DFT results

one ruthenium atom replacing a host atom 4.0 Å beneath the (0001) face of ferromagnetic cobalt
functional: r2SCAN+rVV10 on rescaled rev-vdW-DF2 geometries
remark: the same calculation in rev-vdW-DF2 missed its lab check on pure metals
energy to replace one cobalt atom with ruthenium, using solid ruthenium and ferromagnetic solid cobalt as reservoirs: 0.65 eV

bond-switching model of amorphous SiO2 at normal density, one triplet O2 molecule, at one cell's lowest site, centred 3.15 Å from the nearest atom of the undisturbed glass, closest contact O to O 3.14 Å, at rest
functional: r2SCAN+rVV10
remark: the glass is a bond-switching model; the search can miss sites where the gas takes an electron or reacts
highest harmonic vibrational wavenumber of the guest in the rigid glass: 1640 cm-1
2nd highest harmonic normal-mode frequency of the gas species with the glass network fixed: 100 cm-1
3rd highest harmonic frequency from the guest-only partial Hessian: 80 cm-1
guest harm. vib. freq. (4th highest, glass fixed): 60 cm-1
guest harm. vib. freq. (5th highest, glass fixed): 50 cm-1
guest harm. vib. freq. (6th highest, glass fixed): 30 cm-1

aqueous-phase scission of the germanium–oxygen bond in GeF3-OGe(OH)3 (a molecular model for GeO2) by the HF2⁻ ion, 3 further explicit waters, etchant at 1 mol/L, associative path
functional: r2SCAN-D4/SMD//B3LYP-D4
remark: this method missed its lab check
Gibbs free energy barrier at 25 °C (largest rise from the reactants or any preceding minimum, including off-path minima): 49.4 kJ mol⁻¹
lg(k/s⁻¹) per bond from Eyring theory at 25 °C and c(etchant) = 1 mol/L: 4.1

Ir (Fm-3m, #225), glide on (111) with slip vector 1/6[11-2], under 3% tensile strain along the plane's normal, counting the work against that constant stress
functional: r²SCAN
remark: not checked against measurements
unstable stacking energy, atoms relaxed only perpendicular to the fault plane: 576 mJ/m²
position of the unstable stacking fault as a fraction of the slip vector (normal relaxation only): 0.6
maximum restoring stress, relaxation along the plane normal only: 10.10 GPa
GSFE at full slip (normal relaxation only): 397 mJ/m²

bare (111)-oriented copper surface, intact adsorbed SiMe3Cl, coverage 1.14 per nm²
functional: r2SCAN on r2SCAN+rVV10 geometries
work function Φ of the adsorbate/substrate system: 3.74 eV

Pca2_1 HfO2 (011) slab in vacuum (6 cation layers), polar axis c, 1×2 cell, with 1 × (O²⁻ added on the positive face and O²⁻ taken off on the negative face) per 74 Å² cell
functional: r2SCAN on r2SCAN+rVV10 geometries
remark: not checked against measurements
surface energy γ (mean of both faces): 1.73 J m-2
total energy relative to the bulk m-phase (P21/c): 729.3 meV per cation
E_rel of the parent crystal (reference: bulk monoclinic P21/c): 61.7 meV per cation
total-energy difference from the pristine slab per charge pair introduced at the surfaces (negative = stabilizing): -2.166 eV
vacuum level (VL) offset of the +P face with respect to the −P face: -0.66 eV

slab model of the antipolar orthorhombic Pbca ZrO2 (201) surface (free-standing, 7 cation layers), indexed on a 10.1 × 5.3 × 5.1 Å cell, bare
functional: r2SCAN+rVV10
remark: the same calculation in HSE06 missed its lab check; the k-mesh can miss a band edge
ionization energy from the bulk VBM averaged over both surfaces: 6.35 eV

Au–CO bond cleavage in gas-phase Au(CO)
functional: B2GP-PLYP-D3(BJ)//ωB97X-D3(BJ)
remark: not checked against measurements
bond dissociation energy at 0 K: 0.63 eV

Ru (0001), bare, reaction Ru(cymene)(chd) → C16H21Ru* + H* (by C-H scission; Ru(cymene)(chd) = (1,3-cyclohexadiene)(p-cymene)ruthenium) at a full inhibitor layer of bis(dimethylamino)dimethylsilane (bound by SiMe2(NMe2)2 → SiC6H17N2* + ½ H2; 1.9 per nm²), 1.57 nm² cell
functional: optB88-vdW//r2SCAN+rVV10
remark: not checked against measurements; the inhibitors move aside, over an unknown barrier
reaction energy to the adsorbed products, relative to the separated reactants: 0.76 eV

amorphous In-Ga-Zn oxide (In:Ga:Zn = 3:1:1), Ga atom (neighbours O at 1.82, 1.83, 1.86 and 1.94 Å; nearest metal In at 2.91 Å; 2.67 Å from the defect) at interstitial H (charge +1; as a hydroxyl; nearest metals Zn at 2.4 Å, In at 2.6 Å, Ga at 2.7 Å, In at 3.1 Å and In at 3.1 Å)
functional: r2SCAN ΔSCF
remark: not checked against measurements; a learned potential made the glass; without the cell's charged background, about 0.2 eV higher per unit of positive charge
Ga 2p binding energy relative to the average for gallium in the defect-free film: 0.27 eV

amorphous Si3N4 with surface densities of 4.3 NH2 and 4.3 NH per nm², reaction Ru(dmbd)(CO)3 → RuC9H10O3(NH2)* (in which the surface's Si-N bond parts, with what it took from the surface in brackets; Ru(dmbd)(CO)3 = tricarbonyl(2,3-dimethylbutadiene)ruthenium) at a full inhibitor layer of acetic acid (bound by AcOH + NH2* → C2H3O2* + NH3; 4.3 per nm²), less one molecule per cell,, 1.16 nm² cell, gas at 10 Pa
functional: transition-state theory on r2SCAN+rVV10
remark: not checked against measurements; an unconfirmed saddle; its edge-sharing tetrahedra may be unusually reactive; one patch of a glass that a learned potential made; the slab has a lower form; with estimated vibrations
lg(r_net / s⁻¹) per site, competing pathways excluded, T = 150 °C: -14.6
lg(r_net / s⁻¹) per site, competing pathways excluded, T = 250 °C: -12.4
lg(r_net / s⁻¹) per site, competing pathways excluded, T = 350 °C: -11.4

bare (110)-oriented tantalum surface, O atom (in C8H10O2Ru; bonded to C, and to 3 Ta of the surface; one of 2 alike) of the adsorbed product of the step Ru(dmbd)(CO)3 → Ru(dmbd)(CO)2* + CO* (dmbd = 2,3-dimethylbutadiene), coverage 0.81 per nm²
functional: r2SCAN ΔSCF on r2SCAN+rVV10 geometries
remark: not checked against measurements; the product may have lower forms
O 1s core-level shift relative to O bonded to C in gas-phase Ru(dmbd)(CO)3, with the work function of the adsorbate-free surface added: -2.14 eV
initial-state part of the O 1s shift (relative to O bonded to C in gaseous Ru(dmbd)(CO)3, after adding the adsorbate-free surface's work function): 0.91 eV
final-state (screening) part of the O 1s shift (relative to O bonded to C in gaseous Ru(dmbd)(CO)3, after adding the adsorbate-free surface's work function): -3.05 eV